Calculated properties

Crystal	Symmetry	Functional	abs. cross section per particle volume (small sphere in water, 400–700 nm) [μm²/μm³]	abs. cross section per particle volume (small sphere in water, 700–1350 nm) [μm²/μm³]
ZnTi$_{6}$Te$_{2}$	P$\bar{6}$2m	DFT-r2SCAN	15	4.8
Al$_{5}$Ag$_{3}$Y$_{2}$	Ibam	DFT-r2SCAN	16	7.4
ZnCo$_{4}$Ge$_{6}$	I$\bar{4}$2m	DFT-r2SCAN	8.8	4.9
Ga$_{3}$Hf$_{5}$	P6$_{3}$/mcm	DFT-r2SCAN	16	4.2
Fe8Si	I4/mmm	DFT-r2SCAN	16	5.0
Cu6AlSi	Pmm2	DFT-r2SCAN	22	2.2
Rh2HfIn	I4/mmm	DFT-r2SCAN	14	4.2
ZnFeLa$_{2}$C	P4/mmm	DFT-r2SCAN	21	6.3
InTiRu$_{2}$	P4/mmm	DFT-r2SCAN	8.2	5.2
SmPd2Ga2	I4/mmm	DFT-r2SCAN	32	4.1
Ca2LaCu2Zn2Si4	Immm	DFT-r2SCAN	12	7.4
AlY	Pbcm	DFT-r2SCAN	18	4.7
AgPd$_{14}$Nb	P4/mmm	DFT-r2SCAN	14	3.0
Sn$_{2}$In$_{2}$Ba$_{3}$	Immm	DFT-r2SCAN	14	4.4
Sc2SnP	Cmcm	DFT-r2SCAN	12	6.2
NbLaN$_{2}$	Pnma	DFT-r2SCAN	20	8.4
Y2RuPt	P4/mmm	DFT-r2SCAN	21	4.7
TiDyGe	P4/nmm	DFT-r2SCAN	14	5.4
La3Pd2Ag3	Cmcm	DFT-r2SCAN	22	7.0
In$_{6}$Mg$_{5}$	C2/m	DFT-r2SCAN	6.0	1.6
PdSb$_{3}$	Im$\bar{3}$	r²SCAN+rVV10	14	4.6
Sn$_{2}$Te$_{2}$Se	R$\bar{3}$m	r²SCAN+rVV10	12	7.2
La$_{4}$NS$_{3}$	I4/mmm	DFT-r2SCAN	20	32
HgPa	P$\bar{6}$m2	DFT-r2SCAN	13	3.3
Rh$_{3}$MgGe$_{7}$	R$\bar{3}$c	DFT-r2SCAN	10	3.9
Pd3BBi	Pm-3m	DFT-r2SCAN	9.3	8.0
Ga$_{4}$Mg$_{2}$La	Immm	DFT-r2SCAN	13	5.7
Ni2AgZn3	P4/mmm	DFT-r2SCAN	23	4.6
LaHfTaIr2	I-4m2	DFT-r2SCAN	15	6.2
Pd$_{10}$YSr	Pmmm	DFT-r2SCAN	18	4.6
PrP	Fm$\bar{3}$m	r²SCAN+rVV10	12	6.0
Ga$_{2}$PtMgSr	Imm2	DFT-r2SCAN	21	4.9